DFT results

Rb2BeSiO4 [Fddd]
functional: DFT (r2SCAN)
electron effective mass along the b axis: 0.42 mₑ
electron effective mass along the a axis: 0.47 mₑ
electron effective mass along the c axis: 0.47 mₑ

MgAl2GeO6 [C2/c]
functional: DFT (r2SCAN)
effective electron mass at 2° to the ab-plane normal: 0.41 mₑ
electron effective mass along the b axis: 0.47 mₑ
electron effective mass at 2° from the a axis: 0.50 mₑ

Tl2SnCl4F2 [C2/m]
functional: r2SCAN+rVV10
electron effective mass along the b axis: 0.65 mₑ
conduction-band effective mass normal to the (001) plane: 0.72 mₑ
electron effective mass along the a axis: 1.5 mₑ

C5H5NO3SZn [P21/c]
functional: r2SCAN+rVV10
electron effective mass along the a axis: 1.3 mₑ
electron effective mass along the b axis: 9.7 mₑ
conduction-band effective mass normal to the (001) plane: 23 mₑ

LaAs3S6 [P21/m]
functional: r2SCAN+rVV10
electron effective mass along the b axis: 0.19 mₑ
effective electron mass at 18° to the ab-plane normal: 5.0 mₑ
electron effective mass at 18° from the a axis: 18 mₑ

manganese hafnium tantalum oxide (MnHfTaO6) [P42nm]
functional: r2SCAN+U
me* in the ab plane: 29 mₑ
electron effective mass along the c axis: 43 mₑ

rubidium bismuth neptunium selenide (Rb3Bi2NpSe6) [C2/m]
functional: r2SCAN+rVV10
electron effective mass along the a axis: 0.44 mₑ
electron effective mass along the b axis: 0.48 mₑ
conduction-band effective mass normal to the (001) plane: 7.5 mₑ

SrCd(SO4)2 [P-3]
functional: DFT (r2SCAN)
me* in the ab plane: 0.63 mₑ
electron effective mass along the c axis: 0.62 mₑ

La3SbO7 [P-1]
functional: DFT (r2SCAN)
electron mass 4° off the c-axis: 0.71 mₑ
electron effective mass at 4° from the a axis: 0.97 mₑ
electron effective mass at 5° from the normal to the ac plane: 2.5 mₑ

ZnIn2Te3S [P1]
functional: r2SCAN+rVV10
electron effective mass along a direction 11° from [1−1−1]: 0.16 mₑ
electron effective mass along a direction 14° from [101]: 0.18 mₑ
electron effective mass along a direction 15° from [11−1]: 0.33 mₑ

C9H14N2O6 [P21]
functional: r2SCAN+rVV10
electron effective mass along the a axis: 3.1 mₑ
electron effective mass along the b axis: 44 mₑ

potassium scandium sulfide (KScS2) [P63/mmc]
functional: DFT (r2SCAN)
me* in the ab plane: 0.70 mₑ
electron effective mass along the c axis: 1.1 mₑ

K2SnSbH [P21/m]
functional: r2SCAN+rVV10
electron effective mass along the b axis: 0.093 mₑ
electron effective mass along a direction 6° from [10−1]: 0.26 mₑ
effective mass of electrons at an angle of 23° to the normal of the (100) plane: 1.8 mₑ

cesium indium tin fluoride (CsInSn2F8) [P-1]
functional: DFT (r2SCAN)
electron effective mass along a direction 20° from [1−10]: 0.46 mₑ
electron effective mass along a direction 24° from [11−1]: 0.82 mₑ
electron effective mass along a direction 6° from [111]: 3.6 mₑ

potassium thallium tin bromide (KTl2Sn2Br7) [Imm2]
functional: r2SCAN+rVV10
electron effective mass along the c axis: 0.34 mₑ
electron effective mass along the a axis: 1.2 mₑ
electron effective mass along the b axis: 11 mₑ

InBr2F [Immm]
functional: r2SCAN+rVV10
electron effective mass along the a axis: 0.23 mₑ
electron effective mass along the c axis: 0.37 mₑ
electron effective mass along the b axis: 0.50 mₑ